r²SCAN+rVV10 run on CuPt-ordered Ga2AsP (R3m) finished: formation energy = -0.47 eV/atom
DFT (PBE) run on NbOsAs (Pnma) finished: average volume per atom = 15.8 A^3/atom
r2SCAN meta-GGA run on face-centered cubic Pr finished: ρ_calc = 6.39 g/cm3, ΔE vs. competing phases = 11 meV per atom, N(EF) = 1.48 per eV per atom [lab value: density 6.805 g/cm³ (β (fcc), X-ray diffraction)]
r²SCAN with spin-orbit coupling run on elpasolite Cs₂NaLuCl₆ finished: VB-edge spin splitting Δv from r2SCAN = 0.000 meV, valence-band-edge Rashba constant calculated with r²SCAN = 0.00 eV Å, conduction-band split-off energy (r2SCAN) = 0.175 eV, r²SCAN spin-splitting energy ΔE at the CBM = 0.000 meV, r²SCAN conduction-band-edge Rashba constant = 0.00 eV Å
r2SCAN meta-GGA run on UNi2Be3 (P6/mmm) finished: formation energy = -0.20 eV/atom
HSE06 hybrid DFT run on AcCuMgSe₃ (Cmcm, No. 63) finished: average volume per atom = 22.9 A^3/atom
r2SCAN meta-GGA run on ErPdPt₂ (P4/mmm, No. 123) finished: ρ_calc = 16.39 g/cm3, ΔE vs. competing phases = -4 meV per atom, N(EF) = 0.68 per eV per atom
HSE06 hybrid DFT run on Cs2NaInF6 (Fm-3m) finished: computed lowest direct bandgap = 7.78 eV, ρ_calc = 4.76 g/cm3, ΔE vs. competing phases = -45 meV per atom [lab value: density 4.87 g/cm³ (K2NaCrF6 type, X-ray density)]
HSE06 hybrid DFT run on SrTiWO₆ (F4̄3m, No. 216) finished: computed lowest direct bandgap = 2.54 eV
r2SCAN meta-GGA run on VCr₄Al₂C₃ (R3̄m, No. 166) finished: bulk modulus B = 151 GPa
r2SCAN meta-GGA run on BaLaCuGaO5 (Cc) finished: ρ_calc = 6.25 g/cm3, ΔE vs. competing phases = 3 meV per atom, E_coh per atom = 5.48 eV/atom
r2SCAN meta-GGA run on LaCo₂Ge₂ (I4/mmm, No. 139) finished: average volume per atom = 17.4 A^3/atom
r2SCAN meta-GGA run on RbIF₈ (Amm2, No. 38) finished: position of the strongest Raman peak above 50 cm⁻¹ = 591 1/cm, Raman efficiency of the most intense line above 50 cm⁻¹ = 115.7 10⁻⁹ per cm and steradian, differential Raman cross-section per unit volume summed over all non-LO lines above 50 cm⁻¹ = 255.8 10⁻⁹ per cm and steradian, integrated intensity of the dominant Raman line normalised to the sum over all lines above 50 cm⁻¹ (LO lines excluded) = 45 %, highest zone-centre vibrational wavenumber excluding the longitudinal-optical (LO) shift = 591 1/cm
HSEsol run on Ba₂SbI (Fm3̄m, No. 225) finished: net magnetic moment μ = 0.00 μ_B/atom
r2SCAN meta-GGA run on LiAg2F4 (I-42m) finished: net magnetic moment μ = 0.00 μ_B/atom
r²SCANh run on Li2TeO3 (Cc) finished: net magnetic moment μ = 0.00 μ_B/atom